Calculated properties

Compound & Theory & Result \\
\hline
Fm-3m Ca(100) on Fm-3m Pb(100) & r2SCAN+rVV10 & ideal work of separation 1.43 J/m2; shortest interatomic distance across the interface 3.27 Å; contact potential difference Φ(Ca) − Φ(Pb) -1.08 eV \\
cubic KMgF3(100)/orthorhombic La2TiO5(100), coincidence cell 2 & r2SCAN+rVV10 & ideal work of separation 1.22 J/m2; shortest interatomic distance across the interface 1.98 Å; interface dipole barrier -0.163 eV \\
Pm-3m BaMoO3(110) on P6/mmm ThIr5(10-10) & r2SCAN+rVV10 & ideal work of separation 2.12 J/m2; shortest interatomic distance across the interface 2.04 Å; contact potential difference Φ(BaMoO3) − Φ(ThIr5) -0.0383 eV \\
zircon-type ZrSiO4(100)/trigonal Te(10-10) & r2SCAN+rVV10 & ideal work of separation 0.379 J/m2; shortest interatomic distance across the interface 3.08 Å; interface dipole barrier 0.803 eV \\